Calculated properties

1. Cr3 O8 Rb1 (space group P-3, #147): r²SCAN (remark: the magnetic order is undecided) largest atomic moment 2.24 μB, magnetisation 0.19 T, lead of parallel spins over the best other order 0.0 meV per magnetic atom
2. Ag2 Cu1 Hf1 (space group P4mm, #99): r²SCAN (remark: the magnetic order is undecided) largest atomic moment 0.14 μB, magnetisation 0.01 T, size of the spin polarisation at Fermi level 2 %
3. Y2BiNiO6 (space group P-1): r²SCAN+U+rVV10 (remark: the magnetic order is undecided) largest atomic moment 1.68 μB, magnetisation 0.17 T, size of the spin polarisation at Fermi level 27 %, lead of parallel spins over the best other order 0.0 meV per magnetic atom
4. CrThS3 (space group Pnma): r²SCAN largest atomic moment 3.26 μB, magnetisation 0.00 T, lead of parallel spins over the best other order -10.3 meV per magnetic atom
5. Mn2 P1 (space group P4/nmm, #129): r²SCAN largest atomic moment 3.45 μB, magnetisation 0.00 T, size of the spin polarisation at Fermi level 0.00 %, lead of parallel spins over the best other order -91 meV per magnetic atom [lab value: Mn2 P1 (hexagonal, P-62m): ordered moment = 1.68 μB (for Mn, 4.2 K, Mn II site)]
6. Cr1 Hf1 N1 Se2 (space group P3, #143): r²SCAN+rVV10 (remark: the magnetic order is undecided) largest atomic moment 3.16 μB, magnetisation 0.40 T, size of the spin polarisation at Fermi level 81 %, lead of parallel spins over the best other order 0.0 meV per magnetic atom
7. Ni2 O3 (space group R-3c, #167): r²SCAN+U largest atomic moment 1.17 μB, magnetisation 0.51 T, size of the spin polarisation at Fermi level 100 %
8. In2 O5 Ru1 (space group C2/m, #12): r²SCAN largest atomic moment 1.05 μB, magnetisation 0.00 T, size of the spin polarisation at Fermi level 17 %
9. Mn4Ni7Zn (space group P4/mmm): r²SCAN largest atomic moment 3.64 μB, magnetisation 0.49 T, size of the spin polarisation at Fermi level 37 %, lead of parallel spins over the best other order -68 meV per magnetic atom
10. Hf1 O6 W2 (space group P-31m, #162): r²SCAN largest atomic moment 0.38 μB, magnetisation 0.00 T, size of the spin polarisation at Fermi level 0.00 %, lead of parallel spins over the best other order -10 meV per magnetic atom
11. C6 Mn20 V3 (space group I4/mmm, #139): r²SCAN (remark: the magnetic order is undecided) largest atomic moment 2.68 μB, magnetisation 0.78 T, size of the spin polarisation at Fermi level 20 %
12. Co2Hf2NbN5 (space group P-3m1): r²SCAN (remark: the magnetic order is undecided) largest atomic moment 1.84 μB, magnetisation 0.37 T, size of the spin polarisation at Fermi level 96 %, lead of parallel spins over the best other order 1 meV per magnetic atom